First-principles data

Calculations on tetragonal ZrOS with HSE06+SOC yield an intrinsic Seebeck coefficient at 900 K of -247 uV/K.